Calculated properties

| compound | space group | case | functional | remark | result |
|---|---|---|---|---|---|
| InGa₆As₅Sb₂ | Imm2, #44 | +1% equibiaxial strain in (001) | r²SCAN+SOC | doubtful: the gap is so narrow that the bands may be crossed or inverted | calculated min. direct gap 0.023 eV |
| In₂GaAlSb₂AsP | Cm, #8 | - | DFT-PBEsol | doubtful: the gap is so narrow that the bands may be inverted | directionally averaged hole effective mass (harmonic mean) 0.057 mₑ |
| NaLiZrSe₃ | C2/m, #12 | -0.8% equibiaxial strain in (001) | DFT-HSE06 | - | wavenumber of the lowest-lying optical phonon at the Brillouin zone centre (negative if imaginary) 66.47 cm^-1 |
| LaZn₄Ag₂ | I4/mmm, #139 | - | DFT-r2SCAN | - | calculated bandgap 0.00 eV |